Simulation summary

Sc4Co3Cu (space group P4/mmm)
functional: r2SCAN
net magnetization: 0.16 Bohr magnetons per atom

PdRh$_{2}$Te$_{6}$ (space group C2/m)
functional: r2SCAN
net magnetization: 0.00 Bohr magnetons per atom

Fe$_{2}$Ge$_{3}$O$_{8}$ (space group C2/m)
functional: r2SCAN+U
net magnetization: 0.00 Bohr magnetons per atom

TmRuZn (space group Pnma)
functional: r2SCAN
remark: 4f moments left out
net magnetization: 0.00 Bohr magnetons per atom

CaY$_{2}$O$_{4}$ (space group Pnma)
functional: HSE06
net magnetization: 0.00 Bohr magnetons per atom

CrAl4 (space group Cm)
functional: r2SCAN
net magnetization: 0.00 Bohr magnetons per atom

BaV$_{13}$O$_{18}$ (space group P1)
functional: r2SCAN+U
remark: the magnetic order is undecided
net magnetization: 0.09 Bohr magnetons per atom

MgPd$_{4}$Cu (space group Cmmm)
functional: r2SCAN
net magnetization: 0.00 Bohr magnetons per atom

Ni2Te4I (space group R-3m)
functional: r2SCAN+rVV10
net magnetization: 0.00 Bohr magnetons per atom

ThIrH$_{3}$ (space group P2$_{1}$/m)
functional: r2SCAN
net magnetization: 0.00 Bohr magnetons per atom

CoV$_{2}$Se$_{4}$ (space group C2/m)
functional: PBEsol
net magnetization: 0.00 Bohr magnetons per atom

MnFe53 (space group R32)
functional: r2SCAN
remark: the magnetic order is undecided
net magnetization: 2.79 Bohr magnetons per atom

Ba2CoMoO6 (space group Fm-3m)
functional: r2SCAN
net magnetization: 0.00 Bohr magnetons per atom

Hf$_{8}$C$_{2}$N$_{3}$ (space group C2/m)
functional: r2SCAN
net magnetization: 0.00 Bohr magnetons per atom

chalcopyrite copper aluminum disulfide
functional: r2SCAN+rVV10
net magnetization: 0.00 Bohr magnetons per atom

Au3Te6Se4 (space group P-1)
functional: r2SCAN+rVV10
net magnetization: 0.00 Bohr magnetons per atom